Simulation summary

compound; space group; system; theory; remark; result
orthorhombic ZnSiN₂; Pna2₁, orthorhombic; under biaxial strain of +2% in the (010) plane, other dimensions fixed; PBE; -; "strain energy 11.69 meV/atom; mean in-plane stress σ∥ (positive = tensile) 8.663 GPa"
Hg2AsI; R3m; -; rSCAN; -; computed electronic band gap 0.0 eV
TaW₂MoN₄; P3m1, trigonal; -; PET-OMAD-S (machine-learned potential); -; "isotropic shear modulus μ (Hill approximation) 57.33 GPa; polycrystalline Young's modulus (Hill) 160.4 GPa; elastic stiffness coefficient c11 298.1 GPa; elastic stiffness coefficient c12 192.0 GPa; elastic stiffness coefficient c13 257.3 GPa; elastic stiffness coefficient c33 569.2 GPa"
HfAgTeSe; R3m; at 8 GPa; PBEsol; -; "DOS within ~0.2 eV of EF 0.518 states/eV per atom; mean carrier speed at the Fermi energy 4.930 10⁵ m/s"
In3AlSb4; Cm; Cm order with 33% unlike pairs; optB88-vdW; doubtful: it includes the strain energy of another functional's geometry; energy relative to the Cm ordering with 42% unlike pairs 0.454 meV/atom
Ti2CN; P4/mmm; +2% uniaxial strain along [100]; PBE; -; "N(EF) 0.325 states/eV per atom; mean carrier speed at the Fermi energy 5.876 10⁵ m/s; strain energy 5.603 meV/atom; σ (uniaxial, tension positive) 8.848 GPa"
RbCs₃BrICl₂; P4/mmm, tetragonal; -; PBE; doubtful; orientationally averaged effective hole mass (harmonic average) 1.232 m0
BaSrIrO₄; I4mm, tetragonal; sheared by +3% between the [110] and [001] axes; PBEsol; -; "⟨dNN⟩ 2.152 Å; d_min(Ba–first shell) 2.506 Å; longest Ba bond length in the first coordination shell 2.866 Å"
KNbO₃; Amm2, orthorhombic; relaxed from orthorhombic Amm2; HSE06@PBE; -; computed electronic band gap 3.8 eV
Fe₃Co₃Pd₂Ni₄; Cm, monoclinic; +1.2% [100] uniaxial strain; PBEsol; -; "longest Ni bond length in the first coordination shell 2.630 Å; mean transverse strain ε_trans -0.376 %"
PbSi₁₁; P3m1, trigonal; -; MACE-MPA-0 (machine-learned potential); -; elastic stiffness coefficient c44 30.35 GPa
GePbCSn; R3m, rhombohedral; -; rev-vdW-DF2; -; "crystallographic density Dx 7.034 g cm⁻³; ⟨dNN⟩ 2.358 Å; lattice parameter a 4.058 Å; c 20.39 Å; average nearest-neighbor distance at the 3-coordinate Pb site 2.444 Å"
AuAl; Fd-3m; -; PBEsol; -; "DOS within ~0.2 eV of EF 0.528 states/eV per atom; mean carrier speed at the Fermi energy 7.983 10⁵ m/s"
Li₄CaZnSn₂; R3̄m, rhombohedral; -; MACE-MPA-0 (machine-learned potential); without LO-TO splitting; ω_max(Γ) 337 cm⁻¹
SiSI₂; C2/m, monoclinic; -; rev-vdW-DF2; -; DOS within ~0.2 eV of EF 0.434 states/eV per atom
W₃ZrS₄Se₄; P6̄m2, hexagonal; under biaxial strain of +2.4% in the (0001) plane, other dimensions fixed; PBE+D3(BJ); -; "⟨dNN⟩ 2.526 Å; d_min(W–first shell) 2.456 Å; longest W bond length in the first coordination shell 2.551 Å"